r²SCAN+U run on Cu2NiCl6 (C2/m) finished: spin-spiral energy gain over the lowest collinear state = 0.9 meV per magnetic atom, twist rate of the spin spiral = 149 ° per nm, spin-spiral wavelength λ = 24 Å, spin-spiral turn angle between the closest neighbors that turn, measured from collinear alignment = 50 degrees